DFT results

Calculations on ScIn3O6 in Pc, no. 7 with GGA-PBE yield a mixing energy relative to In2O3 and Sc2O3 in the Pbcn structure of 12.56 meV/atom.